First-principles data

Compound; Case; Method; Remark; Peak value of the total electron ionisation cross-section Q_ion [Å²]; Electron energy E_max at peak ionization cross section [eV]
gaseous AlCl(OSiH3); name: chloro(siloxo)aluminium; binary-encounter-Bethe (BEB) theory on Hartree-Fock orbitals with an ωB97M-V threshold; not checked against measurements; 11.1; 68
gaseous GaCl2(OH); name: dichloro(hydroxo)gallium; binary-encounter-Bethe (BEB) theory on Hartree-Fock orbitals with an ωB97M-V threshold; not checked against measurements; 9.95; 80
gaseous WOCl4(NHMe2); name: tetrachloro(dimethylamine)oxotungsten; binary-encounter-Bethe (BEB) theory on Hartree-Fock orbitals with an ωB97M-V threshold; "not checked against measurements; Hartree-Fock's electronic state may differ from DFT's"; 24.0; 78
gaseous MePO3H2; name: methylphosphonic acid; binary-encounter-Bethe (BEB) theory on Hartree-Fock orbitals with an ωB97M-V threshold; not checked against measurements; 9.78; 92